Calculated properties

Calculations on Te (Pm-3m, cubic) with DFT (LDA) yield a near-Fermi-level density of states (DOS, window half-width ≈ 0.2 eV) of 0.567 states/eV per atom and an avg. Fermi velocity v_F of 15.60 10⁵ m/s. Calculations on WPd3Cu2 (P4/mmm, tetragonal) with GAM yield a near-Fermi-level density of states (DOS, window half-width ≈ 0.2 eV) of 0.569 states/eV per atom.